According to r2SCAN+rVV10, tetragonal (P42/nmc) ZrO2 with Zn on 3.12% of the cation sites and W on 3.12% of the cation sites (stress-free, one quasi-random Zr30ZnWO64 cell) has a volume per cation site of 33.72 Å³.
At the r2SCAN+rVV10 level, Y-doped layered hexagonal AlN (8.33% of cation sites, layers held flat) (stress-free, Al44Y4N48 SQS supercell, one configuration) shows a volume per cation site of 20.59 Å³ and a c/a ratio of 1.266.
According to r2SCAN+rVV10, wz-AlN:La (8.33 at.% of cations) with La in unbroken [0001] columns (fully relaxed Al44La4N48 supercell) has a volume per cation site of 22.17 Å³, a c/a ratio of 1.610 and a mean internal parameter u of 0.3802.
At the r2SCAN+rVV10 level, rock salt AlN with Cr on 25% of the cation sites (stress-free, one quasi-random Al36Cr12N48 cell) (remark: an electronic state is unsure) shows a volume per cation site of 16.88 Å³ and a net spin moment of the cell (from a start with parallel spins) of 36 μB.
At the r2SCAN+rVV10 level, ZrO2:Ba (3.12 cat%) in the monoclinic P21/c phase with compensating V_O on 1.56% of sites (Zr31BaO63 SQS supercell, one configuration, matched to the polar phase's (111) plane at +2% biaxial strain, own lowest-energy orientation) shows a volume per cation site of 34.25 Å³ and a mean in-plane stress (positive if tensile) of -1.7 GPa.
At the r2SCAN+rVV10 level, polar orthorhombic (Pca21) HfO2 with Co on 3.12% of the cation sites and compensating vacancies on 1.56% of the O sites (stress-free, one quasi-random Hf31CoO63 cell, uniform polarization reversal with oxygen crossing the cation planes, through Pbcm) shows a volume per cation site (at the transition state) of 32.37 Å³ and a computed band gap (at the transition state) of 2.04 eV.
According to r2SCAN+rVV10, polar orthorhombic HfO2 (space group Pca2_1) with 6.25% of the cations replaced by La and 3.12% by Mo (σ = 0, Hf29La2MoO64 SQS (one configuration), lowest path found for P reversal of 32 f.u., no constraint on the path) has a volume per cation site (at the transition state) of 34.12 Å³ and a computed band gap (at the transition state) of 2.39 eV.
At the r2SCAN+rVV10 level, wurtzite AlN:O with 12.5% anion-site substitution and 4.17% of cation sites vacant for charge compensation (fully relaxed Al46N42O6 supercell) shows a volume per cation site of 20.66 Å³, a c/a ratio of 1.596 and a mean internal parameter u of 0.3834.
At the r2SCAN+rVV10 level, o-ZrO2:Ce (Pca2₁, 12.5% of cations) with the dopants filling successive neighbouring cation planes stacked along [010] (polarization flipped uniformly in a stress-free Zr28Ce4O64 cell, Pbcm route with oxygen moving to the other side of the cation planes) shows a volume per cation site (at the transition state) of 33.96 Å³ and a computed band gap (at the transition state) of 2.26 eV.
According to r2SCAN+rVV10, Pca2_1 HfO2:(Al,Si) with 6.25% Al and 3.12% Si on the cation sublattice and 1.56% charge-compensating V_O on the O sublattice (stress-free, one Hf29Al2SiO63 SQS, homogeneous ferroelectric reversal, oxygen shifting across the cation planes via the Pbcm phase) has a volume per cation site (at the transition state) of 32.09 Å³ and a computed band gap (at the transition state) of 4.05 eV.
At the r2SCAN+rVV10 level, monoclinic (P21/c) Hf0.5Zr0.5O2 with Ca on 3.12% of the cation sites and compensating vacancies on 1.56% of the O sites (clamped to the polar phase's (111) plane at +1% biaxial strain, in its own lowest orientation, one quasi-random Zr16Hf15CaO63 cell) shows a volume per cation site of 33.29 Å³ and a mean in-plane stress (positive if tensile) of -5.0 GPa.
According to r2SCAN+rVV10, layered hexagonal phase of AlN containing zinc at 12.5% and silicon at 12.5% of the cation sites, constrained to stay flat (stress-free, Al36Zn6Si6N48 SQS supercell, one configuration) has a volume per cation site of 19.55 Å³ and a c/a ratio of 1.273.